Formula; Space group; Theory; Result
C10H20CdN10O10; P-1; r²SCAN+rVV10; "mean Bader basin volume (Cd) 14.6 Å³; mean Bader basin volume (C) 6.6 Å³; mean Bader basin volume (O) 18.6 Å³; mean Bader basin volume (N) 12.9 Å³; mean Bader basin volume (H) 3.2 Å³"
NbNi4As2; P42/mnm; r²SCAN; "mean Bader basin volume (Nb) 14.5 Å³; mean Bader basin volume (Ni) 10.9 Å³; mean Bader basin volume (As) 15.3 Å³"
O2V(M); -; r²SCAN+U; "mean Bader basin volume (V) 6.9 Å³; mean Bader basin volume (O) 11.4 Å³"
I2ORb6S; Fm-3m; r²SCAN+rVV10; "mean Bader basin volume (Rb) 31.8 Å³; mean Bader basin volume (O) 20.9 Å³; mean Bader basin volume (S) 43.9 Å³; mean Bader basin volume (I) 70.0 Å³"